First-principles data

We ran HSE06 on r²SCAN geometries on a Ga atom (bonded to 5 O; 3.91 Å from the defect) at an O vacancy with one H 2.0 Å away (charge -1; as H on metal; the missing O was bonded to 1 In and 2 Ga; the metals nearest to the vacant site are In at 1.5 Å, Ga at 2.0 Å, Ga at 2.6 Å, Zn at 3.3 Å and Ga at 3.4 Å) in amorphous In-Ga-Zn oxide (In:Ga:Zn = 2:3:1) (remark: such values missed their lab check; a learned potential made the glass; it may ionize in a larger cell; metals trap two of the electrons, and in HSE06 such forms are almost never as stable as charge +1) and found that its quadrupole coupling C_Q of ⁷¹Ga is 17.7 MHz.

When a Ga atom (bonded to 4 O; to 5 O without the defect; 2.27 Å from the defect) at an O vacancy with one H 3.4 Å away (charge -1; as H on metal; the missing O was bonded to 2 Ga and 2 Zn; the metals nearest to the vacant site are Zn at 1.3 Å, Zn at 1.6 Å, Ga at 2.3 Å, In at 2.8 Å and Ga at 3.2 Å) in amorphous InGaZnO4 (cooled at 3 K/ps) is calculated with HSE06 on r²SCAN geometries (remark: such values missed their lab check; a learned potential made the glass; it may ionize in a larger cell; metals trap two of the electrons, and in HSE06 such forms are almost never as stable as charge +1), the quadrupole coupling C_Q of ⁷¹Ga is 20.3 MHz.

We ran HSE06 on r²SCAN geometries on a Ga atom (neighbours O at 1.80, 1.82 and 1.83 Å; H at 1.58 Å; nearest metal Ga at 3.06 Å; 1.58 Å from the defect) at an O vacancy with one H 4.0 Å away (charge +1; as H on metal; the missing O was bonded to 3 Ga; the metals nearest to the vacant site are Ga at 1.7 Å, Ga at 2.1 Å, Ga at 2.4 Å, Ga at 3.0 Å and Ga at 3.4 Å) in amorphous GaZnO_x (Ga/Zn = 5/1) (remark: such values missed their lab check; a learned potential made the glass; includes a lasting rearrangement of the glass) and found that its quadrupole coupling C_Q of ⁷¹Ga is 12.1 MHz and its field-gradient asymmetry η is 0.49.

When a Ga atom (bonded to 4 O; 2.69 Å from the defect) at interstitial H (charge -1; as H on metal; nearest metals In at 1.8 Å, Ga at 2.5 Å, Ga at 2.7 Å, Ga at 2.9 Å and Ga at 3.0 Å) in amorphous In-Ga oxide (In:Ga = 1:5) is calculated with DFT (r2SCAN) (remark: such values missed their lab check; a learned potential made the glass; usually not the lowest form at this charge), the quadrupole coupling C_Q of ⁷¹Ga is -10.0 MHz and the field-gradient asymmetry η is 0.83.

We ran r²SCAN with semicore states on a Ga atom (bonded to 4 O at 1.84 to 1.90 Å) in amorphous indium gallium zinc oxide with an atomic ratio of In:Ga:Zn = 1:1:4 (defect-free, quenched sample 6) (remark: such values missed their lab check; a learned potential made the glass) and found that its quadrupole coupling C_Q of ⁷¹Ga is 18.0 MHz.

When a Ga atom (bonded to 6 O; to 5 O without the defect; 3.86 Å from the defect) at interstitial H (charge -1; as H on metal; nearest metals Ga at 1.5 Å, Ga at 1.9 Å, Ga at 2.8 Å, In at 3.0 Å and Ga at 3.1 Å) in amorphous InGaO_x (In/Ga = 1/2) is calculated with LAK on r²SCAN geometries (remark: such values missed their lab check; a learned potential made the glass; usually not the lowest form at this charge), the quadrupole coupling C_Q of ⁷¹Ga is 7.9 MHz.

We ran LAK on r²SCAN geometries on a Ga atom (with a share of the trapped electrons; neighbours O at 1.85, 1.89 and 1.91 Å; nearest metal Ga at 2.60 Å; 1.71 Å from the defect) at an O vacancy (charge 0; the missing O was bonded to 3 Ga; nearest metals Ga at 1.4 Å, Ga at 1.7 Å, Ga at 2.4 Å, Ga at 3.5 Å and In at 3.6 Å) in amorphous indium gallium zinc oxide with an atomic ratio of In:Ga:Zn = 1:4:1 (remark: such values missed their lab check; a learned potential made the glass) and found that its quadrupole coupling C_Q of ⁷¹Ga is -21.6 MHz and its field-gradient asymmetry η is 0.32.

We ran r²SCAN with semicore states on a Ga atom (bonded to 4 O at 1.83 to 1.90 Å) in amorphous Ga-Zn oxide (Ga:Zn = 2:1) (defect-free, quenched sample 3) (remark: such values missed their lab check; a learned potential made the glass) and found that its quadrupole coupling C_Q of ⁷¹Ga is -13.7 MHz.

When a Ga atom (neighbours O at 1.84, 1.87, 1.91, 2.01 and 2.10 Å; nearest metal In at 3.04 Å; 2.38 Å from the defect) at an O vacancy (charge +2; the missing O was bonded to 3 In and 1 Ga; nearest metals In at 2.1 Å, Ga at 2.4 Å, In at 2.5 Å, In at 2.7 Å and Ga at 3.3 Å) in amorphous InGaO_x (In/Ga = 3/1) is calculated with DFT (r2SCAN) (remark: such values missed their lab check; a learned potential made the glass), the quadrupole coupling C_Q of ⁷¹Ga is -18.2 MHz and the field-gradient asymmetry η is 0.57.

When a Ga atom (bonded to 4 O; to 5 O without the defect; 2.36 Å from the defect) at an O vacancy holding two H (charge +2; as one H on metal and a hydroxyl; the missing O was bonded to 3 In and 1 Ga; nearest metals In at 2.1 Å, In at 2.2 Å, Ga at 2.4 Å, In at 2.4 Å and Ga at 3.7 Å) in amorphous indium gallium zinc oxide with an atomic ratio of In:Ga:Zn = 3:2:1 is calculated with DFT (r2SCAN) (remark: such values missed their lab check; a learned potential made the glass), the quadrupole coupling C_Q of ⁷¹Ga is 17.5 MHz and the field-gradient asymmetry η is 0.64.

We ran HSE06 on r²SCAN geometries on a Ga atom (bonded to 5 O; 3.56 Å from the defect) at interstitial H (charge +1; as a hydroxyl; nearest metals Ga at 2.3 Å, Ga at 2.6 Å, Ga at 2.7 Å, Ga at 2.7 Å and Ga at 2.9 Å) in amorphous Ga2O3 (remark: such values missed their lab check; a learned potential made the glass) and found that its quadrupole coupling C_Q of ⁷¹Ga is 12.7 MHz.

We ran HSE06 on r²SCAN geometries on a Ga atom (bonded to 4 O; 2.63 Å from the defect) at an O vacancy holding two H (charge +2; as one H on metal and a hydroxyl; the missing O was bonded to 4 Zn; nearest metals Zn at 1.8 Å, Zn at 1.9 Å, Zn at 2.1 Å, Zn at 2.4 Å and Zn at 3.4 Å) in amorphous GaZnO_x (Ga/Zn = 1/2) (remark: such values missed their lab check; a learned potential made the glass) and found that its quadrupole coupling C_Q of ⁷¹Ga is 13.6 MHz.

When a Ga atom (bonded to 4 O; 2.53 Å from the defect) at interstitial H (charge -1; as a hydroxyl; nearest metals Ga at 2.2 Å, Ga at 2.5 Å, Zn at 2.6 Å, Zn at 2.6 Å and Zn at 2.9 Å) in amorphous GaZnO_x (Ga/Zn = 1/5) is calculated with HSE06 on r²SCAN geometries (remark: such values missed their lab check; a learned potential made the glass; it may ionize in a larger cell; metals trap two of the electrons, and in HSE06 such forms are almost never as stable as charge +1), the quadrupole coupling C_Q of ⁷¹Ga is -19.2 MHz.

When a Ga atom (bonded to 4 O; 3.96 Å from the defect) at interstitial H (charge -1; as H on metal; nearest metals Zn at 1.6 Å, Zn at 2.2 Å, Zn at 2.4 Å, Zn at 2.8 Å and Ga at 2.8 Å) in amorphous Ga-Zn oxide (Ga:Zn = 1:1) is calculated with HSE06 on r²SCAN geometries (remark: such values missed their lab check; a learned potential made the glass; usually not the lowest form at this charge; includes a lasting rearrangement of the glass; the sign means little, as η is near 1), the quadrupole coupling C_Q of ⁷¹Ga is 20.3 MHz.

We ran DFT (r2SCAN) on a Ga atom (bonded to 4 O; 3.67 Å from the defect) at an O vacancy (charge 0; the missing O was bonded to 2 Ga and 2 Zn; nearest metals Ga at 1.5 Å, Zn at 1.6 Å, Zn at 2.3 Å, Ga at 2.7 Å and Ga at 3.5 Å) in amorphous indium gallium zinc oxide with an atomic ratio of In:Ga:Zn = 1:3:6 (remark: such values missed their lab check; a learned potential made the glass; the sign means little, as η is near 1) and found that its quadrupole coupling C_Q of ⁷¹Ga is 16.4 MHz and its field-gradient asymmetry η is 0.99.

When a Ga atom (bonded to 4 O at 1.83 to 1.90 Å) in amorphous indium gallium zinc oxide with an atomic ratio of In:Ga:Zn = 1:2:1 (defect-free, quenched sample 5) is calculated with r²SCAN with semicore states (remark: such values missed their lab check; a learned potential made the glass), the quadrupole coupling C_Q of ⁷¹Ga is 13.5 MHz.